{"formula": "CrAs", "sg": "P63/mmc", "xc": "r2SCAN", "unscreened Drude ħω_p [eV]": 3.05, "lowest bare plasma energy over all polarisations [eV]": 2.76, "lowest plasmon excitation energy [eV]": 20.14, "total solar absorptance of an opaque surface [%]": 54, "visible light transmission (VLT) through a 10 nm film [%]": 30, "hyperbolic window width [eV]": 0.00}
{"formula": "CsNaS2Zn", "sg": "C2/c, #15", "xc": "r²SCAN+rVV10", "conduction-band effective mass [m_e]": 0.29}
{"formula": "C20H26N4O6", "sg": "P-1, #2", "xc": "r²SCAN+rVV10", "formation energy per atom [eV atom⁻¹]": -0.33}
{"formula": "Au5Ca6", "sg": "Immm, #71", "xc": "r2SCAN", "Au 5d PDOS per atom integrated over occupied states": 9.9, "Au 5d-band center vs. E_F (occupied states) [eV]": -4.80}
{"formula": "In4GaBi3", "sg": "C2/m", "xc": "r²SCAN+rVV10", "Fermi-level DOS including spin-orbit effects [per eV per atom]": 0.48}
{"formula": "AgS4Ti2", "sg": "Fd-3m, #227", "xc": "r²SCAN+SOC", "Ti orbital moment for magnetization along the a axis [μ_B]": -0.007}
{"formula": "Cl6K3Lu", "sg": "R-3, #148", "xc": "r²SCAN+SOC", "hole-band spin splitting [meV]": 0.00, "valence-band spin-splitting strength α_v [eV Å]": 0.00, "conduction-electron spin splitting [meV]": 0.00, "SOC-induced spin-splitting parameter α (conduction band) [eV Å]": 0.00}
{"formula": "GaHf3", "sg": "Pm-3m, #221", "xc": "r2SCAN", "ε″ (interband, 0.5 eV)": 55, "ε″ (interband, 0.75 eV)": 54, "ε″ (interband, 1 eV)": 55, "ε″ (interband, 1.25 eV)": 42, "ε″ (interband, 1.5 eV)": 35, "ε″ (interband, 2 eV)": 33}